{"formula": "ordered HgS0.8Se0.2", "sg": "I4/mmm", "xc": "AM05", "atomic volume [Å³ per atom]": 21.0}
{"formula": "TiSn2Se6", "sg": "C2/m", "xc": "rev-vdW-DF2", "atomic volume [Å³ per atom]": 25.5}
{"formula": "ordered Zr0.5Ti0.5Ni3", "sg": "Cmmm", "xc": "DFT (LDA)", "atomic volume [Å³ per atom]": 11.6}
{"formula": "InAsO4", "sg": "Cmmm", "xc": "DFT (r2SCAN)", "incompressibility [GPa]": 200}
{"formula": "HfRb2IBr5", "sg": "I4mm", "xc": "vdW-DF3-opt1", "atomic volume [Å³ per atom]": 33.8}
{"formula": "ordered Ba0.5Sr0.5InN", "sg": "Imma", "xc": "PET-OMAD-S (machine-learned potential)", "incompressibility [GPa]": 55}
{"formula": "ordered Cs0.5Rb0.5AsF4", "sg": "C2", "xc": "DFT-PBEsol", "remark": "doubtful", "harmonic average of the effective mass of holes over crystal directions [m₀]": 7.287}
{"formula": "Pb3Sn2Si3", "sg": "R3m", "xc": "hybrid DFT (HSE06)", "atomic volume [Å³ per atom]": 29.2}
{"formula": "ZnLiSbO4", "sg": "I-4", "xc": "PET-OMAD-S+D3(BJ) (machine-learned potential)", "elastic stiffness constant C44 [GPa]": 36.04, "Hill-averaged Poisson ratio": 0.338}
{"formula": "Bi2O2S", "sg": "C2/c", "xc": "DFT (r2SCAN)", "softest optical mode frequency at q = 0 (negative if unstable) [1/cm]": 44.80, "average electronic part of the relative permittivity": 8.318, "n_avg (long-wavelength limit, mean over directions)": 2.884}
{"formula": "Li4PdY", "sg": "F-43m", "xc": "DFT (r2SCAN)", "atomic volume [Å³ per atom]": 17.4}
{"formula": "TiAgKRbOF5", "sg": "Imm2", "xc": "DD-r2SCANH+SOC", "calculated bandgap [eV]": 7.19}